Calculated properties

compound  space group  system  functional  remark  result
(010) HgMgSe2 surface  Cm, #8  6.4 Å thick film  GGA-PBEsol  -  electron affinity 4.14 eV
Al3In2ScN6  Cm, #8  -  GGA-PBEsol  -  theoretical widest gap near the Fermi level 1.724 eV; theoretical gap between filled and empty levels 1.724 eV
Hg4Mg2Se3Te3  P1, #1  Cd at the Hg position (site 3 of 4), 1 out of 12  r2SCAN meta-GGA  -  lattice constant a 4.487 Å; lattice constant b 8.946 Å; lattice constant c 9.908 Å; mean distance from the doped site to its 4 nearest neighbours 2.753 Å; change in volume per atom -0.088 %
MgZrGa2  P4/mmm  -  HSE06 hybrid DFT  -  density of states within about 0.4 eV of the Fermi level 0.258 states/eV per atom
ZnCdSiF8  Cm  -  HSE06 hybrid DFT  -  theoretical band gap 6.28 eV
WTaN2  Pc, #7  -  GGA-PBEsol  -  volume 10.3 Å³/atom
Al2Ga5P4Sb3  Cm, #8  neutral Al-on-Ga antisite (site 4 of 5), 42 atoms per supercell, pure elements as reference  GGA-PBEsol  -  defect formation energy -0.02 eV
CaB2N4H16  C2/m, #12  Si at the B position, 1 out of 6  r2SCAN+D3(BJ)  -  net spin moment of the cell 1 μB; largest spin moment on one atom 0.073 μB
HfZrNbN2  R3m  -  PET-OMAD-S (machine-learned potential)  -  energy of formation -1.49 eV/atom
VGeO4  I41md, #109  -  mBEEF  doubtful  mean electron mass 2.66 m_e
Ga8Ag3Y3  C2/m, #12  La at the Y position (17-fold site), 1 out of 6  HSE06 hybrid DFT  -  density of states within about 0.4 eV of the Fermi level 0.228 states/eV per atom
(111) Bi3Ba surface  Pm-3m, #221  8.8 Å thick film  HSE06 hybrid DFT  -  theoretical band gap 0.00 eV
TiZrN  C2/m, #12  -  r2SCAN meta-GGA  -  volume 14.4 Å³/atom
(11-20) Pb4SSe2Te surface  R3m, #160  6.5 Å thick film  HSE06 hybrid DFT  -  surface energy 0.41 J/m2
Au5Cu  -  (010) film, about 8 Å thick ({11-20} on the underlying hexagonal axes), with Ag for the outermost Au  r2SCAN meta-GGA  -  work function 4.23 eV
ZrSnGe2O7  C2, #5  neutral interstitial Sn, 33 atoms per supercell, pure elements as reference  r2SCAN meta-GGA  -  defect formation energy 3.70 eV